Compound & Symmetry & Method & Maximum zone-center phonon frequency without the nonanalytic correction [1/cm] & Dominant Raman peak position (120–400 cm⁻¹ window) [1/cm] & Raman scattering efficiency of the strongest peak in the 120–400 cm⁻¹ range [10⁻⁹ per cm and steradian] & Differential Raman cross-section per unit volume summed over all non-LO lines between 120 and 400 cm⁻¹ [10⁻⁹ per cm and steradian] & Raman area ratio A$_{peak}$/A$_{total}$ (strongest peak within 120–400 cm⁻¹ over full spectrum) [%] \\
\hline
NaLiNb$_2$O$_6$ & P$\bar{3}$1c, No. 163 & DFT (r2SCAN) & 827 & 272 & 89.5 & 314.0 & 9 \\